Computed values

HfZrO4 (space group Pc), Al on Hf's site next to Ti on Hf's site, an ordered alloy by PBE0 (remark: Al_Hf–Ti_Hf(+1) can rearrange into a lower defect; Al_Hf–Ti_Hf can rearrange into a lower defect; the host may rearrange around Al_Hf–Ti_Hf(+1)) -> E<sub>bind</sub> (energy cost of separating the pair) for Al<sub>Hf</sub>[0] + Ti<sub>Hf</sub>[+] → (Al<sub>Hf</sub>-Ti<sub>Hf</sub>)[+] 0.32 eV
Ca<sub>2</sub>Ir<sub>2</sub>Si (space group C2/c, #15), (001) face, terminated by a half-occupied layer of Si over Ca by r2SCAN -> specific surface energy 1.40 J/m2
gallium mononitride, fluorine-lithium pair (F<sub>i</sub>–Li<sub>Ga</sub>) by HSE06 (remark: Li_Ga–F_i can rearrange into a lower defect) -> transition level ε(2-/-) measured from the VBM 2.16 eV, transition level ε(2-/-) measured down from the CBM 1.03 eV, transition level ε(3-/2-) measured from the VBM 2.38 eV, transition level ε(3-/2-) measured down from the CBM 0.82 eV
hexagonal lanthanum sesquioxide, silicon-nitrogen pair (Si<sub>La</sub>–N<sub>O</sub>) by r2SCAN (remark: N_O–Si_La(+6) may not be converged; N_O–Si_La(+5) may not be converged) -> transition level ε(5+/6+) measured from the VBM 0.35 eV